## Zr3C2 (R-3c), (0001) surface, 5.4 Å film
GGA-PBEsol results
work function φ: 4.18 eV

## NbLuS6 (Pm, no. 6), 2D slab, thickness of 2 layers
vdW-DF-cx results
remark: doubtful
work function φ: 5.95 eV

## WHfO4 (P4/mmm, no. 123), (101) surface plane, 8.6 Å thick
GGA-PBE results
work function φ: 3.95 eV

## PdTe2 (P-3m1, no. 164), (10-10) surface plane, 7.0 Å thick
LDA results
work function φ: 5.10 eV

## TaCs2Cl6 (Fm-3m, no. 225), (111) surface plane, 12.3 Å thick
GGA-PBE results
work function φ: 3.20 eV

## Al4TaTi (P2/m, no. 10), (100) surface plane, 6.0 Å thick
LDA results
work function φ: 4.41 eV

## Ni3Co2 (Immm, no. 71), (001) surface plane, 12.2 Å thick
LDA results
work function φ: 4.31 eV

## BiSnSbSe4, point defect Ge_{Bi} in a sheet, 1 of 4 replaced
r²SCAN results
remark: doubtful
work function φ: 5.52 eV